Simulation summary

r²SCAN+rVV10 run on methylated amorphous SiO₂ with 2.8 Si-CH₃/nm² and 1.4 OH/nm² (model of SiOCH), reaction C-H* + RuO4 → C-(RuO4·H)* at a full inhibitor layer of octylphosphonic acid (bound by OctPO3H2 + OH* → PC8H18O3* + H2O; 0.7 per nm²), in-plane cell area 1.45 nm² (remark: not checked against measurements; an unconfirmed saddle; one patch of a glass that a learned potential made; the slab may have a lower form) finished: transition-state energy (relative to the separated reactants) = 0.73 eV, activation barrier (from the adsorbed state) = 1.24 eV, shift of the transition-state energy by the inhibitor (inhibited less uninhibited surface, each at its best site) = -0.05 eV
optB88-vdW//r²SCAN+rVV10 run on amorphous HfO2 with 6.7 OH per nm², reaction O-H* + Hf(NMe2)4 → O-Hf(NMe2)3* + HNMe2 (Hf(NMe2)4 = tetrakis(dimethylamido)hafnium) at a full inhibitor layer of trimethoxy(propyl)silane (bound by Si(nPr)(OMe)3 + H* → SiC5H13O2* + CH4O; 2.5 per nm²), less one molecule per cell,, 1.19 nm² cell (remark: not checked against measurements; one patch of a glass that a learned potential made; the top may be a constrained point on the way into the layer) finished: transition-state energy (relative to the separated reactants) = -0.57 eV, shift of the transition-state energy by the inhibitor (inhibited less uninhibited surface, each at its best site) = 1.44 eV
r²SCAN+rVV10 run on low-k organosilicate glass (SiCOH) with a 1:1 CH3:Si ratio (Si₂₂C₂₂O₃₃H₆₆ supercell), reaction Si-O + HCl → Si-Cl + H-O of one molecule with one Si-O bond, for one representative 1.61 Å Si–O bond, attacked Si coordinated by 3 O and 1 C, leaving O by 2 Si, Si–O–Si angle 149° (remark: barely checked against measurements; the glass is a bond-switching model; probably about 0.2 eV too low, to judge by coupled cluster on molecules) finished: transition-state energy (relative to the free gas and the empty glass) = 1.27 eV, activation barrier (from the molecule's lowest state beside the bond) = 1.76 eV
rev-vdW-DF2//r²SCAN+rVV10 run on bare Mo(110), reaction MoCl5 → MoCl4* + Cl* at a full inhibitor layer of trimethylamine (bound by NMe3 → C3H8N* + ½ H2; 3.3 per nm²), 1.54 nm² cell (remark: not checked against measurements; the inhibitors move aside, over an unknown barrier) finished: transition-state energy (relative to the separated reactants) = -3.95 eV, activation barrier (from the adsorbed state) = 0.04 eV, reaction energy (from the separated reactants to the adsorbed products) = -4.18 eV
rev-vdW-DF2//r²SCAN+rVV10 run on clean Ru(0001), reaction Hf(NMe2)4 → Hf(NMe2)3* + NMe2* (Hf(NMe2)4 = tetrakis(dimethylamido)hafnium) at a full inhibitor layer of trimethoxy(propyl)silane (bound by Si(nPr)(OMe)3 → SiC6H15O3* + ½ H2; 1.9 per nm²), in-plane cell area 1.57 nm² (remark: not checked against measurements; from a constrained structure, not a true saddle) finished: transition-state energy (relative to the separated reactants) = 2.22 eV, activation barrier (from the adsorbed state) = 2.86 eV, shift of the transition-state energy by the inhibitor (inhibited less uninhibited surface, each at its best site) = 4.78 eV
HSE06-D3(BJ)//r²SCAN+rVV10 run on monoclinic ZrO₂(1̄11), hydroxylated (4.5 bridging OH per nm²), reaction Zr(NMe2)4 → Zr(NMe2)3* + NMe2* (Zr(NMe2)4 = tetrakis(dimethylamido)zirconium) at a full inhibitor layer of bis(dimethylamino)dimethylsilane (bound by SiMe2(NMe2)2 + H* → SiC4H12N* + C2H7N; 2.3 per nm²), in-plane cell area 1.33 nm² (remark: not checked against measurements; from a constrained structure, not a true saddle; the reference layer relaxed to a lower form) finished: transition-state energy (relative to the separated reactants) = 4.69 eV, activation barrier (from the adsorbed state) = 5.39 eV, shift of the transition-state energy by the inhibitor (inhibited less uninhibited surface, each at its best site) = 6.64 eV
r²SCAN+rVV10 run on amorphous Si₃N₄ with 4.3×10¹⁴ cm⁻² NH₂ and 4.3×10¹⁴ cm⁻² NH, reaction [C2F3O2]* + Mo(CO)6 → [C2F3O2]Mo(CO)5* + CO at a full inhibitor layer of CF3COOH (bound by CF3COOH + NH2* → C2O2F3* + NH3; 3.4 per nm²), less one molecule per cell,, in-plane cell area 1.16 nm² (remark: not checked against measurements; its edge-sharing tetrahedra may be unusually reactive; one patch of a glass that a learned potential made; the slab has a lower form) finished: transition-state energy (relative to the separated reactants) = 0.78 eV, activation barrier (from the adsorbed state) = 1.47 eV, reaction energy (from the separated reactants to the adsorbed products) = 0.31 eV, reaction energy (from the separated reactants to the separated products) = 0.55 eV
r²SCAN+rVV10 run on clean Co(0001), reaction Hf(NMe2)4 → Hf(NMe2)3* + NMe2* (Hf(NMe2)4 = tetrakis(dimethylamido)hafnium) at a full inhibitor layer of bis(dimethylamino)dimethylsilane (bound by SiMe2(NMe2)2 → SiC6H17N2* + ½ H2; 0.7 per nm²), in-plane cell area 1.47 nm² (remark: not checked against measurements; an unconfirmed saddle; the inhibitors move aside, over an unknown barrier) finished: transition-state energy (relative to the separated reactants) = -1.48 eV, activation barrier (from the adsorbed state) = 0.40 eV